Calculated properties

* AgLa2Si [P21/m]: DFT-PBEsol volume 26.3 Å3/atom
* AuBa2N(11-20) [R-3m], 14.0 Å film: MACE-MPA-0+D3(BJ) (machine-learned potential) surface energy σ 0.60 J/m²
* Hf3S2SeTe3 [Cm]: vdW-DF D(E) averaged from about 0.4 eV below to about 0.4 eV above EF 0.171 states/eV per atom
* SrB2PtO6 [R-3], indium substituting for boron, 1 in 8: LC-ωPBE computed maximum bandgap in the neighbourhood of the Fermi energy 9.466 eV, computed energy separation between the highest filled and lowest empty states 9.466 eV
* HfTa2N [P4/nmm]: hybrid DFT (HSE06) (remark: doubtful: it includes the strain energy of another functional's geometry) E_f -0.87 eV atom⁻¹
* ZrHfSe2Te2 [Pm], sheet, 1 layer: PET-OMat-S (machine-learned potential) (remark: doubtful: it includes the strain energy of another functional's geometry) E_f -1.10 eV atom⁻¹
* Pt2B, (010) film, about 8 Å thick, with Pd for the outermost Pt: hybrid DFT (HSE06) (remark: doubtful) D(E) averaged from about 0.2 eV below to about 0.2 eV above EF 0.248 states/eV per atom
* AlInCu2S2Se2 [P1], titanium substituting for indium, 1 in 4: DFT-PBEsol total spin moment ms of the cell 0.995 μ_B, highest spin magnetic moment among all atomic sites 0.803 μ_B
* Au5Pd6Fe [Cmmm]: EAM (force field) modulus of rigidity (Hill average) 41.51 GPa, aggregate Young's modulus Y (VRH) 115.6 GPa, Poisson's ratio νH in the Hill approximation 0.393, polycrystalline longitudinal elastic wave velocity vl 3.947 km s⁻¹, polycrystalline shear wave velocity 1.657 km s⁻¹, ΘD (elastic) 224.4 K
* Zn2AgSc(110) [Fm-3m], 4.5 Å film: DFT-PBEsol D(E) averaged from about 0.2 eV below to about 0.2 eV above EF 0.625 states/eV per atom
* NbZr2HfN4 [P4/mmm], titanium substituting for zirconium, 1 in 8: DFT-PBEsol substitution energy E_sub 0.19 eV
* Rh3La2MgGe4 [P-4m2], potassium substituting for lanthanum, 1 in 8: DFT (r2SCAN) a-axis length 4.317 angstrom, c lattice constant 10.45 angstrom, mean dopant-site bond length (CN = 17) 3.383 angstrom, ΔV_atom/V_atom 0.179 %
* Zn3MgSe3Te(11-20) [R3m], 10.3 Å film: hybrid DFT (HSE06) E_vac − E_CBM 3.39 eV
* Al2BP2As(100) [I-4m2], 7.3 Å film: HSEsol valence band maximum below the vacuum level 5.42 eV
* AuBi [Fddd], (010) surface, 9.1 Å film: hybrid DFT (HSE06) (remark: doubtful) D(E) averaged from about 0.2 eV below to about 0.2 eV above EF 0.410 states/eV per atom
* AlInScN3 [C2/c]: DFT (r2SCAN) harmonic mean of the directional hole effective masses 0.621 m₀